{"compound": "nitrogen vacancy near the Al2O3/GaN(0001) interface", "system": "GaN side of interface 2, the N-face (000-1) of GaN facing Al2O3, 6.2 Å in, 4 Ga neighbours", "method": "HISS", "remark": "one site in one model; the same calculation in HSE06 missed its lab check", "(+3/+1) charge transition level above the VBM of GaN [eV]": 0.79, "(+1/0) charge transition level above the VBM of GaN [eV]": 3.52, "(0/-1) charge transition level above the VBM of GaN [eV]": 3.61}
{"compound": "near-interface interstitial H atom in the pseudomorphic Al0.25Ga0.75N-on-GaN(0001) stack", "system": "site in GaN, distance to interface 1 = 5.3 Å, GaN(0001) of Ga polarity next to Al0.25Ga0.75N, q = +1: bound to 1 N, q = -1: bound to 3 Ga", "method": "r2SCAN", "remark": "one site in one model; one charge is only metastable; the same calculation in HSE06 missed its lab check", "(+1/0) charge transition level above the VBM of GaN [eV]": 3.03}